Computed values

Formula	Space group	System	Functional	Remark	Result
Si2N2O (amorphous)	-	one He atom, at one cell's bottleneck, in a ring of 6 Si, 4 N and 2 O atoms, centred 1.88 Å from the nearest atom of the undisturbed glass, closest contact He to O 2.02 Å	transition-state theory on r²SCAN+rVV10	not checked against measurements; a learned potential made the glass; uncertain by an order of magnitude or more; a real film may be far more permeable	decimal logarithm of the permeability P (mol m⁻¹ s⁻¹ Pa⁻¹) of that simulation cell in the dilute-gas limit at 25 °C -34.2; decimal logarithm of the permeability P (mol m⁻¹ s⁻¹ Pa⁻¹) of that simulation cell in the dilute-gas limit at 200 °C -26.6; decimal logarithm of the permeability P (mol m⁻¹ s⁻¹ Pa⁻¹) of that simulation cell in the dilute-gas limit at 400 °C -22.7; decimal logarithm of the permeability P (mol m⁻¹ s⁻¹ Pa⁻¹) of that simulation cell in the dilute-gas limit at 900 °C -18.8
gaseous BrNO⁺	-	doublet, cation of: nitrosyl bromide	ωB97X-D3(BJ)	-	harmonic normal-mode frequency no. 1 of 3 counted from the lowest 151 cm^-1; harmonic normal-mode frequency no. 2 of 3 counted from the lowest 329 cm^-1; harmonic normal-mode frequency no. 3 of 3 counted from the lowest 2351 cm^-1
wurtzite GaN with 16.7% Mg and 8.33% Ta on the cation sublattice	-	stress-free, one quasi-random Ga36Mg8Ta4N48 cell, single domain	GGA-PBEsol	not checked against measurements	elastic constant C11 290 GPa; elastic constant C12 121 GPa; elastic constant C13 98 GPa; elastic constant C33 293 GPa; elastic constant C44 77 GPa
CF adsorbed on the Ru(0001)(2×2)-O surface with O in hcp hollows at 1/4 ML	-	coverage 0.99 per nm², reacted: split into CO (with O from the surface, on Ru) and F (on Ru), 1 C-F bond opened	vdW-DF2	not checked against measurements; other products may be lower	adsorption energy of the reacted state relative to the gas-phase molecule (negative if exothermic) -5.16 eV
a shorted capacitor of polar (Pca21) Hf0.5Zr0.5O2 (001) between W(111) electrodes	-	8 cation planes thick, ordered alloy, bcc W strained to fit the film, abrupt single-domain model, polarization counted from cubic fluorite, planes counted from the interface that the polarization points away from	r²SCAN+rVV10	not checked against measurements; the electrode is strained by up to 6.7%	avg. cation Bader charge, cation plane no. 7 2.67 e; avg. cation Bader charge, cation plane no. 8 2.32 e
rocksalt scandium monoantimonide	No. 225	r2SCAN structure	LAK	without dispersion, so weakly bound layers or chains may lie too far apart	product of bulk resistivity and electron mean free path, ρ₀λ, for constant mean free path 47.3 ×10⁻¹⁶ Ω m²
TaF5 on the (101) face of low-cristobalite SiO2 bearing 4.9 single silanol groups per nm²	-	coverage 0.61 per nm², intact	r²SCAN+rVV10	this method missed its lab check; counts from the monomer, though the vapour can be largely dimers	adsorption energy, defined as E(adsorbate/surface) − E(surface) − E(free adsorbate) -1.36 eV
bare Ir(111)	-	surface Ir atom (bonded to 9 Ir, and to I of the adsorbate; level with the adsorbate-free surface's top heavy atom; one of 6 alike) beside reacted SiH2I2 (split into SiH (on Ir), H (on Ir) and 2 × I (on Ir)), coverage 0.98 per nm²	r²SCAN+rVV10	other products may be lower	Ir-Ir bond length (min) 2.65 Å; longest Ir-Ir bond distance 2.77 Å; surface–adsorbate Ir–I bond length 2.70 Å
an isolated pair of neutral Be and Lu atoms	-	lowest electronic state found, classical scattering by the repulsive part of the potential, Be striking Lu at rest, by laboratory energy	scalar-relativistic r²SCAN	not checked against measurements	elastic stopping cross section at 105 eV 23.3 eV Å²; elastic stopping cross section at 315 eV 38.3 eV Å²; elastic stopping cross section at 1052 eV 59.2 eV Å²; elastic stopping cross section at 3155 eV 78.3 eV Å²
a-InGaZnO4 model prepared by cooling at 3 K/ps	-	In atom (with a share of the trapped electrons; neighbours O at 2.16, 2.30, 2.33 and 2.42 Å; nearest metal Zn at 2.66 Å; 3.46 Å from the defect) at interstitial H (charge -1; as a hydroxyl; nearest metals Zn at 2.3 Å, Zn at 2.6 Å, Zn at 2.6 Å, In at 2.7 Å and Zn at 2.9 Å)	LAK ΔSCF on r²SCAN geometries	not checked against measurements; a learned potential made the glass; metals trap two of the electrons, and in HSE06 such forms are almost never as stable as charge +1; includes a lasting rearrangement of the glass; without the cell's charged background, about 0.2 eV higher per unit of positive charge	core-electron binding energy shift ΔCEBE of In 3d from the In mean in the defect-free film -0.06 eV
amorphous Ga-Zn mixed oxide with a molar Ga-to-Zn ratio of 1:1	-	O atom (bonded to 2 Ga and 1 Zn; 3.08 Å from the defect) at an O vacancy (charge +2; the missing O was bonded to 2 Ga and 1 Zn; nearest metals Zn at 2.7 Å, Ga at 2.7 Å, Ga at 3.1 Å, Zn at 3.7 Å and Ga at 3.8 Å)	r²SCAN	not checked against measurements; a learned potential made the glass; without the cell's charged background, about 0.2 eV higher per unit of positive charge; with the core hole its sign may differ	initial-state O 1s binding energy relative to the average for oxygen in the defect-free film 0.12 eV; defect-induced initial-state shift in the O 1s binding energy of the same atom 0.01 eV
free-standing (111) slab of monoclinic (P21/c) Hf0.5Zr0.5O2 with 5 cation layers	-	Hf and Zr in alternate planes, with 1 H2O taken up on each face per 49 Å² cell	r²SCAN+rVV10	not checked against measurements; sensitive to the arrangement of H; the k-mesh can miss a band edge	ionization energy of the surface with the higher vacuum level 7.04 eV; ionization potential (IP) at the face with the lower vacuum level 7.01 eV; electron affinity (E_vac − E_C), higher-E_vac face 2.67 eV; electron affinity of the surface with the lower vacuum level 2.65 eV; calculated electronic band gap (counting any surface states) 4.4 eV
amorphous In-Zn mixed oxide with a molar In-to-Zn ratio of 2:1	-	O atom (bonded to 1 In and 3 Zn; 2.97 Å from the defect) at an O vacancy holding one H (charge +1; as H on metal; the missing O was bonded to 2 In and 2 Zn; nearest metals In at 2.1 Å, Zn at 2.2 Å, Zn at 2.6 Å, In at 2.6 Å and Zn at 3.3 Å)	HSE06 on r²SCAN geometries	such values missed their lab check; a learned potential made the glass	¹⁷O quadrupolar coupling constant C_Q -0.89 MHz
rutile TiO2 supercell (8 formula units) with 4 Ga and 4 Ta substituting for Ti atoms	-	lowest arrangement found, stress-free, space group P-421m	DFT-LDA	not checked against measurements	calculated electronic band gap 2.3 eV
interstitial H in amorphous In-Ga-Zn oxide (In:Ga:Zn = 2:3:1)	-	charge +1, as a hydroxyl whose O is bonded to Ga at 2.19 Å, In at 2.30 Å, In at 2.33 Å, with the next O 1.94 Å from H	r²SCAN	a learned potential made the glass; this method's wavenumbers just missed their lab check	harmonic O–H stretch wavenumber 3388 cm^-1; O-H bond length 0.984 Å; Q_B(H) 0.60 e
clean Si0.25Ge0.75(001)-(2×1)	-	reaction SiH2Cl2(g) → SiHCl2* + H* (dissociative adsorption) at the two atoms of one dimer (bare Si and bare Si), 2.51 nm² cell	r²SCAN+rVV10	one random arrangement of the alloy	R(Si-Si) in the transition-state geometry, new bond 2.87 Å; transition-state interatomic distance of the H–Si bond made in the reaction 1.67 Å; TS bond length of the Si–H bond that is cleaved 1.61 Å; lower bound on ν_imag at the transition state 87 cm^-1
surface-hydroxylated m-HfO2(-111) (2.3 OH_t and 2.3 OH_br per nm²)	-	C atom (bonded to 3 H and O; one of 3 alike) of intact adsorbed Si(nPr)(OMe)3, coverage 0.76 per nm²	HSE06 ΔSCF on r²SCAN+rVV10 geometries	its lab check passed, but had no case like this	C 1s binding energy (referenced to the vacuum level of the adsorbate-free surface, calibrated to one measured line) 291.32 eV
monoclinic P21/c Hf0.5Zr0.5O2 co-doped with Gd (6.25%) and Ta (6.25%) on the cation sublattice	-	stress-free, one quasi-random Hf14Zr14Gd2Ta2O64 cell	GGA-PBEsol	not checked against measurements	ΔE relative to the polar Pca2_1 phase -47.7 meV per formula unit
InEt3 adsorbed on hydroxylated wurtzite ZnO(10-10), with 3.0 terminal OH, 3.0 bridging OH and 3.0 H2O per nm²	-	coverage 0.75 per nm², intact	r²SCAN+rVV10	-	shortest bond from adsorbate In to surface O 2.29 Å; largest In-C bond length change upon adsorption 0.033 Å
one Sn atom filling a single Si vacancy 0.6 Å beneath the Co/Si-terminated (100) facet of CoSi	-	Sn relaxes off the site	RPBE on rescaled rev-vdW-DF2 geometries	the same calculation in rev-vdW-DF2 missed its lab check on pure metals	energy change on moving the impurity to this site from an equivalent site 4.4 Å below the surface -1.55 eV
clean Cu(111) surface	-	(dimethylamino)dimethyl(3,3,3-trifluoropropyl)silane adsorbed, 0.88 nm² cell, gas at 10 Pa	transition-state theory on rev-vdW-DF2//r²SCAN+rVV10	this method missed its lab check on desorption; crowded by its periodic images	log10 of the fractional coverage of physisorbed or chemisorbed intact molecules in equilibrium with the gas at 250 °C, not counting reactions -8.2
w-GaN:Sc with Sc at 20.8% of cation sites	-	stress-free, one quasi-random Ga38Sc10N48 cell	HSE06 on r²SCAN+rVV10 geometries	this method missed its lab check	calculated electronic band gap (counting any defect levels) 3.6 eV
one Cu atom filling a single Si vacancy 2.5 Å beneath the Ni/Si-terminated (111) facet of NiSi	-	axes b < a < c	rev-vdW-DF2	run without spin, though it may be magnetic	h_Cu above the clean-surface top atomic plane -2.36 Å; Cu displacement from the ideal lattice site 0.12 Å; nearest-neighbor Cu–Ni distance 2.41 Å; nearest-neighbor Cu–Si distance 2.57 Å; partial charge on Cu from Bader analysis 0.04 e; maximum displacement of the host atoms 0.33 Å
decomposition of chemisorbed or physisorbed Al(CH3)Cl2 to surface-bound Al(CH3)Cl and Cl on Al/Co-terminated CoAl(110)	-	-	optB88-vdW//rev-vdW-DF2	the same calculation in rev-vdW-DF2 missed its lab check; the saddle is mainly another motion than the bond's breaking	forward activation barrier from the adsorbed reactant 0.02 eV; transition-state energy relative to the gas-phase reactant -1.75 eV